When interstitial S in Ti5Si3 (P63/mcm) (most stable site, S next to 6 Ti, S taken from S2 gas) is calculated with r2SCAN+rVV10 on rescaled r2SCAN geometries (remark: not checked against measurements), the energy of solution ΔE$_{sol}$ (ZPE not included) is -3.97 eV and the solution energy including r2SCAN zero-point energy is -3.93 eV.
When an O atom (bonded to 3 Ga; 3.86 Å from the defect) at interstitial H (charge -1; as a hydroxyl; nearest metals Ga at 2.3 Å, Ga at 2.3 Å, Ga at 2.4 Å, Ga at 2.5 Å and Ga at 2.9 Å) in amorphous-phase Ga$_{2}$O$_{3}$ is calculated with DFT-r2SCAN (remark: such values missed their lab check; a learned potential made the glass; metals trap two of the electrons; includes a lasting rearrangement of the glass), the ¹⁷O quadrupolar coupling constant C_Q is 4.63 MHz and the electric field gradient asymmetry parameter is 0.54.
We ran DFT-r2SCAN on vacancy-mediated K diffusion in tetragonal Ru$_{2}$Al$_{3}$ (I4/mmm, No. 139) (on the Ru sublattice, in a pair with one Ru vacancy) (remark: not checked against measurements; may not be converged with the cell's size) and found that its impurity–vacancy binding energy (positive if attractive) is 2.06 eV.
We ran r2SCAN+rVV10 on the band of the Si-H stretch of SiH bonded to three Si (one mode per cell) at the reacting site after the step N-H* + Hf(NEtMe)4 → N-Hf(NEtMe)3* + HNEtMe on Si(100)-(2×1), with one NH2 and one H on each dimer, and every NH2 on the same side of the row (1.2 nm² cell) (remark: not checked against measurements; the product may have lower forms) and found that its infrared intensity per cell for polarization perpendicular to the surface is 7.4 km/mol.
We ran r2SCAN on r2SCAN+rVV10 geometries on a C atom (in C2H6ClSi; bonded to 3 H and Si; one of 2 alike) of reacted SiMe3Cl (split into C2H6ClSi (on C) and CH3 (on C)) on (2×1)-reconstructed bare diamond(100) surface with unbuckled dimers (at a coverage of 0.99/nm²) (remark: other products may be lower) and found that its net Bader charge of the carbon atom in the ground state is -0.82 e, its Bader atomic charge q(C) in the core-hole final state, hole charge counted is -1.41 e, its Bader electron gain ΔN of the adsorbate in response to core ionization (overestimates the transferred charge) is 0.18 and its CLS_max − CLS_min for C 1s over like atoms (initial state) is 0.06 eV.
We ran RPBE//rev-vdW-DF2 on the reaction Ir(EtCp)(cod)* → Ir(EtCp)* + cod* on Ir(111) precovered with 0.6 (EtCp) per nm² (1.61 nm² cell, cod: 1,5-cyclooctadiene) (remark: a lower path, on which other bonds change too, may exist; DFT didn't follow the whole path; it binds differently on the clean surface; the clean surface's value is doubtful) and found that its ΔE$_{a}$,app (covered − clean), with gas-phase reference states is -0.21 eV.
When the etch step *PH2 + *PH → *P + PH3(g) (PH3 forming from PH2 and a neighbouring PH; once the site has reacted with 3 HF) on bare GaP(110) (1.25 nm² cell) is calculated with rev-vdW-DF2//r2SCAN+rVV10 (remark: not checked against measurements; a better way to the gas may need less; the initial surface may have a lower form), the overall barrier height (greatest energy of any state above any preceding one, desorption steps included) is 1.64 eV.
We ran DFT-HSE06 on an O atom (bonded to 3 Si at 1.79 to 1.80 Å; 4.9 Å from the defect's centre; 4.7 Å into the amorphous SiO2 from the interface) at an O vacancy (charge +2; 2.0 Å into the amorphous SiO2 from the interface) in a stack of amorphous SiO$_{2}$ with a monoclinic HfO$_{2}$(001) overlayer (remark: one small model of the interface; atoms move off their sites) and found that its ground-state intrinsic atomic orbital (IAO) charge on the oxygen atom is -0.85 e.
When an O vacancy with added NH near the interface of amorphous HfO$_{2}$ on single-layer WS$_{2}$ (1.1 Å from interface 1 on the amorphous HfO$_{2}$ side) is calculated with HSE06+D3(BJ) (remark: one site in one model; the passivant doesn't stay bonded at the defect; this method missed its lab check), the E(+2/0) − E$_{v}$, 1L-WS$_{2}$ is 0.89 eV.
We ran LAK on r2SCAN geometries on an O atom (bonded to 3 In; 3.08 Å from the defect) at an O vacancy holding one H (charge -1; as H on metal; the missing O was bonded to 4 In; nearest metals In at 1.7 Å, In at 1.9 Å, In at 2.6 Å, In at 2.6 Å and In at 4.0 Å) in non-crystalline In–Ga–Zn oxide with [In]:[Ga]:[Zn] = 10:1:1 (remark: such values missed their lab check; a learned potential made the glass; it may ionize in a larger cell; metals trap two of the electrons, and in HSE06 such forms are almost never as stable as charge +1) and found that its ¹⁷O quadrupolar coupling constant C_Q is 2.96 MHz.
We ran DD-PBE0 on HSE06 geometries on the complex formed by a Ga substitutional on Zr and a Ti substitutional on Zr in monoclinic ZrO$_{2}$ (charge 0, spin 1/2, about C1 symmetry, nucleus: Ti with 7 O at 1.85 to 2.48 Å, part of the defect, 1.96 Å from the atom with the most spin) (remark: transition-metal guests' couplings missed their lab check; a lower, rearranged state exists; much of the isotropic part may be the PAW potential's error; the orbital term is left out, and may be large) and found that its ⁴⁷Ti isotropic hyperfine coupling constant is 4.44 MHz.
We ran harmonic transition-state theory on optB88-vdW//rev-vdW-DF2 on the reaction Al(iPr-amd)(CH3)* → Al(iPr-amd)* + CH3* on Co(0001) (iPr-amd: N,N'-diisopropylacetamidinate) (remark: the same calculation in rev-vdW-DF2 missed its lab check on barriers) and found that its base-10 logarithm of the forward reaction rate constant in s⁻¹ at 200 °C is -4.8, its base-10 logarithm of the forward reaction rate constant in s⁻¹ at 300 °C is -1.8, its base-10 logarithm of the forward reaction rate constant in s⁻¹ at 400 °C is 0.3 and its 300 °C reverse rate constant per site at unit coverages, log10(k/s⁻¹) is -4.9.
We ran r2SCAN+rVV10 + harmonic transition-state theory on rescaled r2SCAN geometries and vibrations on S migration by the interstitial mechanism in TaC (Fm-3m) (at rest S takes a site of C and pushes that atom out) (remark: not checked against measurements; the small cell strains the interstitial, raising its energy; the small cell strains the saddle, raising its energy; most of the impurity would be trapped at vacancies, so a measured diffusivity would be lower) and found that its log10 of the diffusion coefficient in m²/s at 100 °C is -48.5, its log10 of the diffusion coefficient in m²/s at 400 °C is -30.1, its log10 of the diffusion coefficient in m²/s at 800 °C is -21.6, its activation energy for diffusion from the Arrhenius slope at 400 °C is 3.05 eV and its log₁₀[D₀/(m² s⁻¹)] at 400 °C is -7.3.
We ran PBEsol ΔSCF on r2SCAN+rVV10 geometries on a C atom (bonded to H and 2 C, and to Al of the surface) of intact adsorbed phenol on bare RuAl(110) (coverage 1.00 per nm²) (remark: its lab check passed, but had no case like this) and found that its C 1s core-level binding energy (CLBE, Fermi-level reference, aligned to one measured peak) is 284.36 eV.
We ran r2SCAN+rVV10 on Ge/α-quartz SiO$_{2}$(0001) (single adatom, bare siloxane-terminated surface) (remark: not checked against measurements) and found that its adsorption energy referenced to the isolated gas-phase atom (negative if bound) is -0.382 eV.
We ran DFT-PBEsol on the fcc Cu Σ5(310)[001] symmetric tilt grain boundary with substitutional Si (one Si per 0.20 nm² of grain boundary, 0 K tensile test along the boundary normal without Poisson contraction, 40-site bicrystal, smallest width 3.6 Å, boundary separation 12 Å, strain referenced to the pristine bicrystal length, tensile positive) and found that its σ$_{nn}$(ε = 14.25%) is 18.4 GPa.
We ran DFT-HSE06 on the complex formed by a Li substitutional on Ga and a S substitutional on N in wurtzite GaN (overall spin moment 1 μB when the defect charge is 0, 0 μB when it is -1) (remark: from an extrapolated curve; such values missed their lab check) and found that its reorganization energy in charge state 0, from the optimized geometry of charge state -1 is 0.58 eV and its S$_{HR}$ in charge state 0, from the geometry of charge state -1 is 14.
We ran DFT-r2SCAN on cubic GaSb (F$\bar{4}$3m, No. 216) (relaxed [100] tensile loading at a fixed hydrostatic pressure of 4 GPa, with the pressurized crystal as the stress and strain reference) and found that its minimum eigenvalue of the acoustic tensor at 25% tensile strain is 0.5 GPa.
When an As dangling bond (back-bonded to two Ga and one In) near the Al$_{2}$O$_{3}$/In$_{0.5}$Ga$_{0.5}$As(110) interface (1.0 Å into the In0.5Ga0.5As from interface 1, the upper (110) face of In0.5Ga0.5As against Al2O3, total charge +1, reaction: As-H → bare As + H in a nearby bond) is calculated with DFT-r2SCAN (remark: one path at one site in one model; the bonds that change differ from those named; more than one step, with one saddle converged; not checked against measurements), the ΔE$_{TS}$ vs. neutral passivated site and a hole at the In$_{0.5}$Ga$_{0.5}$As valence band maximum is 1.28 eV.
We ran RPBE//rev-vdW-DF2 on the reaction N2H4* → 2 NH2* on Ru(0001) precovered with 5.9 O per nm² (1.02 nm² cell) (remark: any barrier to entering the layer is left out) and found that its apparent activation barrier, referenced to the gas-phase reactant is -0.46 eV.
When an In atom (bonded to 5 O; 3.10 Å from the defect) at an O vacancy with one H 2.6 Å away (charge -1; as H on metal; the missing O was bonded to 2 In and 1 Ga; the metals nearest to the vacant site are Ga at 1.6 Å, In at 1.9 Å, In at 2.0 Å, Ga at 3.6 Å and In at 3.7 Å) in In-Ga-O in the amorphous phase (In:Ga at. ratio 1:1) is calculated with LAK on r2SCAN geometries (remark: such values missed their lab check, which had only other elements; a learned potential made the glass; metals trap two of the electrons, and in HSE06 such forms are almost never as stable as charge +1), the nuclear quadrupole interaction constant C_Q(¹¹⁵In) is -210 MHz.
When the decomposition of adsorbed SiH$_{3}$OCH(CH$_{2}$N(CH$_{3}$)$_{2}$)(CH$_{3}$) to adsorbed SiH$_{2}$OCH(CH$_{2}$N(CH$_{3}$)$_{2}$)(CH$_{3}$) and adsorbed H over Ni(111) is calculated with RPBE//rev-vdW-DF2 (remark: the path may rise further; it probably has a faster way to split; only an estimate, as no saddle converged; the reactant is unbound in this method, so this means little), the forward activation barrier from the adsorbed reactant is 0.53 eV.
We ran DFT-r2SCAN on an O atom (bonded to 1 Ga and 2 Zn; 3.36 Å from the defect) at an O vacancy (charge +2; the missing O was bonded to 1 Ga and 3 Zn; nearest metals Ga at 2.1 Å, Zn at 2.3 Å, Zn at 2.4 Å, Zn at 2.5 Å and Zn at 3.2 Å) in amorphous Ga-Zn oxide (Ga:Zn = 1:2) (remark: not checked against measurements; a learned potential made the glass; without the cell's charged background, about 0.2 eV higher per unit of positive charge; with the core hole its sign may differ) and found that its initial-state chemical shift of the O 1s binding energy from its mean in the defect-free film is 0.25 eV and its O 1s binding energy shift in the initial-state approximation, relative to the same atom without the defect is 0.33 eV.
When Ba-W co-doped m-ZrO$_{2}$ (P21/c), 6.25 cat% Ba and 6.25 cat% W (zero stress, one Zr$_{28}$Ba$_{2}$W$_{2}$O$_{64}$ special quasirandom structure (SQS)) is calculated with HSE06 on r2SCAN+rVV10 geometries (remark: not checked against measurements), the calculated band-gap energy (counting any defect levels) is 4.11 eV.